## coherent epitaxial Ti layer on clean c-TaN(100)
RPBE results
remark: the same calculation in r2SCAN+rVV10 missed its lab check on wetting; depends on the slab's thickness, as the crystal is unstable; a layer relaxed to another structure in this method; a soft, vacancy-free slab, unlike the real crystal
formation energy per atom of monolayer 1 relative to the unstrained bulk metal (negative = wetting): -0.18 eV
areal energy cost of depositing the first monolayer from the bulk metal (negative if favorable): -0.29 J m-2
first-layer binding energy per atom with respect to isolated gas-phase atoms (positive if bound): 4.99 eV